DFT results

We ran DFT-r2SCAN on AgZn2InO4 (I-42m) (-2% uniaxial strain along [110]) (remark: without LO-TO splitting) and found that its highest zone-center phonon frequency is 578 cm⁻¹.